We ran DFT (r2SCAN) on infinite-layer CaCuO<sub>2</sub> (applied [001]–[100] shear of +5.4%) and found that its mean distance to the nearest neighbour is 2.043 Å, its shortest distance from Ca to its first shell of neighbours is 2.419 Å and its longest distance from Ca to its first shell of neighbours is 2.551 Å.